Simulation summary

r2SCAN+rVV10 gives CH4 adsorbed on fluorinated bixbyite In2O3(111) with 3.4 bridging F per nm² (molecular adsorption, coverage 0.56 nm⁻²) an adsorption-induced deformation energy of the surface of 0.01 eV, an adsorbate deformation energy of 0.00 eV, an adsorbate-surface interaction energy E_int at the adsorbed geometry of -0.32 eV, a non-local van der Waals contribution to the adsorption energy of -0.14 eV, an adsorption-induced change in zero-point energy of 0.03 eV and a largest harmonic wavenumber of the adsorbed species of 3146 cm^-1.
optB88-vdW on rev-vdW-DF2 geometries predicts that an ordered monolayer of the carboxylic acid C13H26O2 (R-COOH → RCOO* + ½ H2, R = dodecyl) on adsorbate-free Ta(110) surface (molecular coverage 4.35 nm⁻², 1 per periodic cell) (remark: not checked against measurements; noisy by about 0.05 eV) has a substrate workfunction (WF) before SAM deposition of 4.99 eV.
PBEsol ΔSCF on r2SCAN geometries gives Mg on Si's site next to interstitial O in β-Si3N4 [P63/m] (charge -2, atom: Mg with 4 N at 1.94 to 2.02 Å and 1 O at 2.04 Å, part of the defect) (remark: such values missed their lab check, which had only other elements; the frozen core may make Mg's shifts 10 to 20% too large) a ΔEB(Mg 2p) relative to Mg_Si (q = -2) of 0.21 eV.
r2SCAN+rVV10 predicts that the reaction MoO2Cl2 → MoO2Cl* + Cl* (dissociative adsorption) on bare GaN(10-10) (0.99 nm² cell) (remark: the saddle covers only a later part of the step; the saddle may be that of another motion) has a TS distance between the Mo and N atoms that become bonded of 3.34 angstrom, a TS distance between the Cl and Ga atoms that become bonded of 2.16 angstrom, a R(Mo-Cl) in the transition-state geometry, bond broken of 3.61 angstrom and a lower bound on ν_imag at the transition state of 56 cm^-1.
ωB97M-V//r2SCAN+rVV10 gives the reaction [C4H7O2]* + Mo(CO)6 → [C4H7O2]Mo(CO)5* + CO at a full inhibitor layer of butanoic acid (bound by nPrCOOH + OH* → C4H7O2* + H2O; 3.4 per nm²), less one molecule per cell, on non-crystalline SiO2 with 4.1 surface OH groups per square nanometer (1.45 nm² supercell) (remark: not checked against measurements; one patch of a glass that a learned potential made; the slab has a lower form) an adsorbed-product state energy with respect to the isolated reactants of 0.23 eV and a reaction energy between isolated reactants and isolated products of 0.25 eV.
rev-vdW-DF2 with HSE06 band edges gives the point defect Cu_Li in ferroelectric lithium metaniobate [R3c] (μi = μi(pure element) for every species) (remark: not checked against measurements) an energy of defect formation with the Fermi level at the gap centre of 3.33 eV and a preferred defect charge q with the electron chemical potential at mid-gap of 1 e.
r2SCAN with semicore states predicts that a Ga atom (bonded to 4 O at 1.83 to 1.87 Å) in amorphous InGaZnO_x (In/Ga/Zn molar ratio 2/1/3) (sample 2, generated by quenching, no defect introduced) (remark: such values missed their lab check; a learned potential made the glass) has a gallium-71 quadrupolar coupling C_Q of -9.4 MHz.
ωB97M-V/C-PCM//B3LYP-D4 with no outer waters and a literature proton hydration energy predicts that the aqueous half-reaction [Cu(SO4)(H2O)5] + e⁻ ⇌ [Cu(SO4)(H2O)3]⁻ + 2 H2O (ligand, in any protonation state: sulfate) (remark: the same calculation in ωB97M-V/SMD missed its lab check) has a standard electrode potential relative to the standard hydrogen electrode (SHE) of 0.46 V.
r2SCAN+rVV10 gives wz-Al0.75Sc0.25N containing substitutional C and O at anion-site fractions of 4.17% and 4.17%, respectively (fully relaxed Al36Sc12C2N44O2 supercell, one special quasi-random structure) a mean Born effective charge of Al, ⊥ c of 2.62 e, an average Born effective charge of Al, ∥ c of 2.71 e, a mean Born effective charge of Sc, ⊥ c of 2.94 e, an average Born effective charge of Sc, ∥ c of 3.46 e, a mean Born effective charge of N, ⊥ c of -2.72 e and an average Born effective charge of N, ∥ c of -2.88 e.
ωB97M-V without VV10//ωB97X-D3(BJ) predicts that gaseous MgCl(NMe2) (name: chloro(dimethylamido)magnesium) (remark: not checked against measurements) has a static isotropic electronic polarizability α_iso of 10.8 Å³.
r2SCAN on r2SCAN+rVV10 geometries gives a C atom (in C5H9N2, which has no bond to the surface; bonded to 3 H and N; one of 2 alike) of reacted 1,3-dimethylimidazol-2-ylidene (turned into C5H9N2 (with H from the slab, with no bond to the surface)) on Ru(0001)-(1×1)-H with H in all fcc hollows (θ = 0.99 nm⁻²) (remark: other products may be lower) a ground-state q_Bader(C) of 0.29 e and a max–min spread in initial-state C 1s chemical shifts among like atoms of 0.10 eV.
PBE0-D3(BJ)//ωB97X-D3(BJ) predicts that the gas-phase dissociative electron attachment e⁻ + Zr(MeCp)Me(OMe) → Zr(MeCp)Me + OCH3⁻ (remark: not checked against measurements) has a thermochemical reaction threshold ΔE(0 K) of 3.52 eV.